Computed values

Crystal; Case; Method; Remark; In 3d core-level shift (CLS) from the mean In binding energy in the pristine film [eV]
am-InGaZnO4; "In atom (neighbours O at 2.08, 2.14, 2.21, 2.26 and 2.28 Å; H at 1.89 Å; nearest metal Zn at 3.02 Å; 1.89 Å from the defect) at an O vacancy holding two H (charge 0; as two H on metals; the missing O was bonded to 3 In and 1 Zn; nearest metals Zn at 1.9 Å, In at 2.2 Å, In at 2.2 Å, In at 2.3 Å and Zn at 3.0 Å)"; LAK ΔSCF on r2SCAN geometries; "not checked against measurements; a learned potential made the glass"; -0.07